Simulation summary

## LaScAu in P4/nmm
r2SCAN meta-GGA results
Fermi-level DOS including spin-orbit effects: 0.88 per eV per atom

## monoclinic Na₂CeSnBr₈ in P2/m, #10
r2SCAN+rVV10 results
Fermi-level DOS including spin-orbit effects: 0.31 per eV per atom

## monoclinic Ba₂GaSbN in P2₁/m, #11
r2SCAN+rVV10 results
Fermi-level DOS including spin-orbit effects: 0.39 per eV per atom

## hexagonal Ti₂TaZn₆ in P6/mmm, #191
r2SCAN meta-GGA results
Fermi-level DOS including spin-orbit effects: 0.54 per eV per atom
cohesive energy with SOC: 3.01 eV per atom

## hexagonal Sc₃Zr₃FeSb₂ in P6̄2m, #189
r2SCAN meta-GGA results
Fermi-level DOS including spin-orbit effects: 0.66 per eV per atom

## tetragonal TiPt₅Ga in P4/mmm, #123
r2SCAN meta-GGA results
Fermi-level DOS including spin-orbit effects: 0.37 per eV per atom

## hexagonal Ti₂CTe in P6₃/mmc, #194
r2SCAN meta-GGA results
Fermi-level DOS including spin-orbit effects: 0.32 per eV per atom

## NaCl-type GdSb
r2SCAN+rVV10 results
Fermi-level DOS including spin-orbit effects: 0.12 per eV per atom

## Ba2Sr3Al5Sn in P-6m2
r2SCAN meta-GGA results
Fermi-level DOS including spin-orbit effects: 0.36 per eV per atom

## monoclinic Hf₄Ir₃Pd in Pm, #6
r2SCAN meta-GGA results
Fermi-level DOS including spin-orbit effects: 0.71 per eV per atom

## hexagonal Zr₉Mo₄Ir in P6₃/mmc, #194
r2SCAN meta-GGA results
Fermi-level DOS including spin-orbit effects: 0.86 per eV per atom

## cubic CaIr₄As₁₂ in Im3̄, #204
r2SCAN meta-GGA results
Fermi-level DOS including spin-orbit effects: 0.28 per eV per atom

## FeOsZn in P4/nmm
r2SCAN meta-GGA results
Fermi-level DOS including spin-orbit effects: 0.40 per eV per atom
cohesive energy with SOC: 4.53 eV per atom

## monoclinic Rb₃PaNp₂S₆ in C2/m, #12
r2SCAN+rVV10 results
Fermi-level DOS including spin-orbit effects: 0.42 per eV per atom

## tetragonal Ni₂AuIn₂ in P4/mbm, #127
r2SCAN meta-GGA results
Fermi-level DOS including spin-orbit effects: 0.52 per eV per atom

## hexagonal ScIrIn in P6̄2m, #189
r2SCAN meta-GGA results
Fermi-level DOS including spin-orbit effects: 0.63 per eV per atom